DFT results

Formula  Symmetry  Case  Functional  Remark  Result
H-covered Ge(110) with one adatom bound to each topmost Ge  -  etch step (*Ge)(*GeH)2Ge• + XeF2(g) → (*Ge)(*GeH)2GeF + XeF(g) (the dangling bond taking F from XeF2), A_cell = 1.36 nm²  r²SCAN+rVV10  its k-points omit Γ, so the gap may be too wide  highest occupied level of the slab relative to the vacuum level before reaction -4.88 eV; E_LUMO − E_vac of the slab before reaction -4.07 eV
hydroxylated (0001) surface of α-quartz SiO2 with 9.7 geminal Si-OH groups per nm²  -  etch step (*O)SiF3 + HCl(g) + H2O(g) → *OH + H2O(g) + SiClF3(g) (HCl breaking the last Si-O back bond, with H2O as the proton's relay; once the site has reacted with 1 HF), A_cell = 1.44 nm²  HSE06-D3(BJ)//r²SCAN+rVV10 with a ωB97M-V cluster correction  not checked against measurements; a proton is already shared or passed in the adsorbed state  total binding energy of the two coadsorbed reactants relative to the free molecules and surface (negative if bound) -0.96 eV
Ta2C  P-3m1  F migration by the interstitial mechanism, in the fastest direction, within the (001) plane, under 1 bar of F2, as if the solution stayed dilute and no compound formed  PBEsol + harmonic transition-state theory on rescaled r²SCAN geometries and vibrations  not checked against measurements; one saddle of the network is mostly a move of host atoms, with an assumed prefactor; beyond the dilute limit, so only a formal value  log10 P (permeability in atoms/m/s, T = 100 °C) 5.8; log10 P (permeability in atoms/m/s, T = 400 °C) 11.1; log10 P (permeability in atoms/m/s, T = 800 °C) 13.6
luzonite Ga3AlAs4  P-43m  Au on Al's site, an ordered alloy  r²SCAN with HSE06 band edges  -  lower limit of the stable charge states -2 e
monoclinic HfO2  P21/c  Br on O's site, charge +2, spin 1/2, on the O site with 3 Hf at a mean 2.08 Å, about C1 symmetry, nucleus: O with 3 Hf at 2.09 to 2.16 Å, 4.42 Å from the atom with the most spin  HSE06  this charge is never the stable one  ¹⁷O A-tensor eigenvalue of smallest magnitude -0.45 MHz; principal component of A(¹⁷O) with the second-largest magnitude -0.57 MHz; oxygen-17 hyperfine interaction tensor eigenvalue farthest from zero -13.1 MHz; core spin-polarisation contribution to A_iso(¹⁷O) 3.37 MHz
In-Ga-Zn oxide (amorphous, 3:2:1 metal atomic ratio)  -  O atom (bonded to 3 In and 1 Zn; 2.69 Å from the defect) at interstitial H (charge +1; as a hydroxyl; nearest metals In at 2.6 Å, In at 2.6 Å, Ga at 2.6 Å, Ga at 2.7 Å and In at 3.0 Å)  HSE06 on r²SCAN geometries  such values missed their lab check; a learned potential made the glass; the sign means little, as η is near 1  C_Q (e²qQ/h) of ¹⁷O -3.18 MHz
zinc-blende InP  F-43m  antisite In on the P sublattice, charge 0, spin 1, about C3v symmetry, nucleus: In with 3 P at 2.53 to 2.56 Å and 1 In at 2.79 Å, 2.79 Å from the atom with the most spin, mean of 3 alike  DD-PBE0 on HSE06 geometries  -  N↑ − N↓ in the atom's Voronoi cell 0.189 electrons
encounter complex in the gas-phase protolytic reaction of Sn(CH3)2F2 with HF yielding Sn(CH3)F3 and CH4  -  calculated as a singlet  r²SCAN-D4//ωB97X-D3(BJ)  not checked against measurements  enthalpy relative to the separated reactants at 298 K -43.0 kJ mol⁻¹
Cu  Fm-3m  Ta-F pair (Ta on Cu's site and F on Cu's site), 108-site supercell, 4.18 Å apart, on lattice sites 3.57 Å apart, sharing no host neighbours  r2SCAN  -  excess relaxation volume of the pair over the two separated defects combined 0.9 Å³; largest displacement among the host lattice atoms 0.07 Å; QTAIM atomic charge q(Ta) 1.15 e; minimum Ta-Cu distance 2.58 Å; Ta off-site displacement 0.01 Å; QTAIM atomic charge q(F) -0.75 e
In-Zn-O in the amorphous phase (In:Zn at. ratio 5:1)  -  In atom (bonded to 5 O; 3.81 Å from the defect) at an O vacancy with one H 2.3 Å away (charge -1; as H on metal; the missing O was bonded to 1 In and 2 Zn; the metals nearest to the vacant site are Zn at 1.5 Å, Zn at 1.6 Å, In at 1.8 Å, In at 3.0 Å and In at 3.7 Å)  r2SCAN  such values missed their lab check, which had only other elements; a learned potential made the glass; it may ionize in a larger cell; metals trap two of the electrons, and in HSE06 such forms are almost never as stable as charge +1  ¹¹⁵In quadrupolar coupling constant C_Q 139 MHz; EFG tensor asymmetry 0.74
Ti/ML-WSe2 (single adatom) at 3% biaxial tension  -  -  rev-vdW-DF2  the same calculation in r2SCAN+rVV10 missed its lab check on barriers; a closer site of lower spin may have been missed  lowest-barrier direction's hop activation energy 0.517 eV
monoclinic ZrO2  P21/c  C on O's site next to Mg on Zr's site, charge -1, spin 1/2, on the O site with 3 Zr at a mean 2.09 Å, about C1 symmetry, nucleus: Zr with 6 O at 2.05 to 2.29 Å and 1 C at 2.61 Å, 2.61 Å from the atom with the most spin  DD-PBE0 on HSE06 geometries  this charge is never the stable one; the isotropic part is numerically unsure by about 3 MHz; the isotropic part lacks core polarization  isotropic ⁹¹Zr HFCC -62.9 MHz